Calculated properties

We ran scalar-relativistic ωB97M-V on an isolated pair of neutral Os and Bi atoms (lowest electronic state found, relative to the separate atoms) (remark: not checked against measurements; lacks spin-orbit coupling, which matters here) and found that its interaction energy (1.2 Å apart) is 157.8 eV, its interaction energy (1.3 Å apart) is 103.4 eV, its interaction energy (1.4 Å apart) is 67.80 eV, its interaction energy (1.5 Å apart) is 43.99 eV, its interaction energy (1.6 Å apart) is 28.39 eV and its interaction energy (1.8 Å apart) is 9.804 eV. We ran scalar-relativistic CCSD(T) on a two-atom system of uncharged He and O in free space (lowest electronic state found, relative to the separate atoms) (remark: not checked against measurements) and found that its interaction energy (0.25 Å apart) is 275.3 eV, its interaction energy (0.3 Å apart) is 178.6 eV, its interaction energy (0.35 Å apart) is 118.1 eV, its interaction energy (0.4 Å apart) is 79.10 eV, its interaction energy (0.45 Å apart) is 53.53 eV and its interaction energy (0.5 Å apart) is 36.55 eV. When a two-atom system of uncharged Zr and Pd in free space (lowest electronic state found, relative to the separate atoms) is calculated with scalar-relativistic MP2 (remark: not checked against measurements; less sure, as one determinant describes the pair poorly), the interaction energy (2.2 Å apart) is -2.725 eV. We ran scalar-relativistic r2SCAN on a two-atom system of uncharged H and Nb in free space (lowest electronic state found, relative to the separate atoms) (remark: not checked against measurements) and found that its interaction energy (0.05 Å apart) is 7832.8 eV, its interaction energy (0.07 Å apart) is 4904.6 eV, its interaction energy (0.1 Å apart) is 2874.4 eV, its interaction energy (0.125 Å apart) is 1996.8 eV, its interaction energy (0.15 Å apart) is 1449.7 eV and its interaction energy (0.2 Å apart) is 842.0 eV. We ran scalar-relativistic LDA on a two-atom system of uncharged Si and Pb in free space (lowest electronic state found, relative to the separate atoms) (remark: not checked against measurements; lacks spin-orbit coupling, which matters here) and found that its interaction energy (1 Å apart) is 135.0 eV, its interaction energy (1.1 Å apart) is 85.89 eV, its interaction energy (1.2 Å apart) is 55.32 eV, its interaction energy (1.3 Å apart) is 35.66 eV, its interaction energy (1.4 Å apart) is 22.66 eV and its interaction energy (1.5 Å apart) is 13.92 eV. We ran scalar-relativistic Hartree-Fock on a two-atom system of uncharged Ru and La in free space (lowest electronic state found, relative to the separate atoms) (remark: not checked against measurements) and found that its interaction energy (1.4 Å apart) is 37.18 eV, its interaction energy (1.5 Å apart) is 22.05 eV, its interaction energy (1.6 Å apart) is 12.72 eV, its interaction energy (1.8 Å apart) is 3.766 eV and its interaction energy (2 Å apart) is 1.040 eV. When a two-atom system of uncharged Sr and Cs in free space (lowest electronic state found, relative to the separate atoms) is calculated with scalar-relativistic Hartree-Fock (remark: not checked against measurements), the interaction energy (3.75 Å apart) is 0.643 eV, the interaction energy (4 Å apart) is 0.394 eV and the interaction energy (4.4 Å apart) is 0.151 eV. When a two-atom system of uncharged Ti and Ag in free space (lowest electronic state found, relative to the separate atoms) is calculated with scalar-relativistic MP2 (remark: not checked against measurements; less sure, as one determinant describes the pair poorly), the interaction energy (2.2 Å apart) is -0.604 eV. When a two-atom system of uncharged Ne and Cu in free space (lowest electronic state found, relative to the separate atoms) is calculated with scalar-relativistic CCSD(T) (remark: not checked against measurements; less sure, as one determinant describes the pair poorly), the interaction energy (1.4 Å apart) is 6.128 eV. When an isolated pair of neutral As and Tl atoms (lowest electronic state found, relative to the separate atoms) is calculated with scalar-relativistic PBE0 (remark: not checked against measurements; lacks spin-orbit coupling, which matters here), the interaction energy (1.1 Å apart) is 139.2 eV, the interaction energy (1.2 Å apart) is 87.99 eV, the interaction energy (1.3 Å apart) is 56.10 eV, the interaction energy (1.4 Å apart) is 35.87 eV, the interaction energy (1.5 Å apart) is 22.82 eV and the interaction energy (1.6 Å apart) is 14.31 eV. We ran scalar-relativistic LDA on a two-atom system of uncharged Mg and Tc in free space (lowest electronic state found, relative to the separate atoms) (remark: not checked against measurements) and found that its interaction energy (1.8 Å apart) is 2.090 eV, its interaction energy (2 Å apart) is 0.126 eV, its interaction energy (2.2 Å apart) is -0.644 eV and its interaction energy (2.4 Å apart) is -0.864 eV. When an isolated pair of neutral Co and Hg atoms (lowest electronic state found, relative to the separate atoms) is calculated with scalar-relativistic r2SCAN (remark: not checked against measurements), the interaction energy (0.35 Å apart) is 7681.9 eV, the interaction energy (0.4 Å apart) is 5223.3 eV, the interaction energy (0.45 Å apart) is 3680.1 eV, the interaction energy (0.5 Å apart) is 2657.3 eV, the interaction energy (0.6 Å apart) is 1418.5 eV and the interaction energy (0.7 Å apart) is 780.9 eV. We ran scalar-relativistic LDA on a two-atom system of uncharged V and Se in free space (lowest electronic state found, relative to the separate atoms) (remark: not checked against measurements) and found that its interaction energy (0.25 Å apart) is 8336.1 eV, its interaction energy (0.3 Å apart) is 5429.4 eV, its interaction energy (0.35 Å apart) is 3749.8 eV, its interaction energy (0.4 Å apart) is 2599.9 eV, its interaction energy (0.45 Å apart) is 1807.8 eV and its interaction energy (0.5 Å apart) is 1293.9 eV. We ran scalar-relativistic LDA on an isolated pair of neutral C and Na atoms (lowest electronic state found, relative to the separate atoms) (remark: not checked against measurements) and found that its interaction energy (0.07 Å apart) is 8662.3 eV, its interaction energy (0.1 Å apart) is 5167.0 eV, its interaction energy (0.125 Å apart) is 3627.9 eV, its interaction energy (0.15 Å apart) is 2666.2 eV, its interaction energy (0.2 Å apart) is 1594.9 eV and its interaction energy (0.25 Å apart) is 1057.7 eV. When an isolated pair of neutral He and Ti atoms (lowest electronic state found, relative to the separate atoms) is calculated with scalar-relativistic CCSD(T) (remark: not checked against measurements), the interaction energy (0.6 Å apart) is 76.78 eV, the interaction energy (0.7 Å apart) is 48.82 eV, the interaction energy (0.8 Å apart) is 32.22 eV, the interaction energy (0.9 Å apart) is 21.40 eV, the interaction energy (1 Å apart) is 14.10 eV and the interaction energy (1.1 Å apart) is 9.213 eV. We ran scalar-relativistic r2SCAN on a two-atom system of uncharged F and Ne in free space (lowest electronic state found, relative to the separate atoms) (remark: not checked against measurements) and found that its interaction energy (1.3 Å apart) is 5.747 eV, its interaction energy (1.4 Å apart) is 3.474 eV, its interaction energy (1.5 Å apart) is 2.078 eV, its interaction energy (1.6 Å apart) is 1.226 eV, its interaction energy (1.8 Å apart) is 0.401 eV and its interaction energy (2 Å apart) is 0.108 eV.